thermal ALD of Ru on Ru(10-11) from Ru(PhEt)(chd), then HCOOH (doses: 10 Pa for 2 s then 100 Pa for 10 s, with 5 s purges, PhEt: ethylbenzene, chd: 1,3-cyclohexadiene) was studied in a mean-field microkinetic model on rev-vdW-DF2 (worse than guessing on published processes) (remark: this model missed its lab check; the model has no sink for the precursor's carbon, so any that stays limits growth; no growth of Ru, with solid C favoured; that may be false, as this functional puts deposition too far uphill), where its net Ru growth per cycle (100 °C) equals 0.080 atoms/nm² and its net Ru growth per cycle (200 °C) equals 0.00 atoms/nm².